PBE+rVV10L predicts that Ru3Ge [Pm-3m] has a mean density of states in a window of roughly ±0.2 eV centred on E_F of 1.727 states/eV per atom, an avg. Fermi velocity v_F of 2.504 10⁵ m/s and a spin polarization P close to the Fermi level of -4.98 %.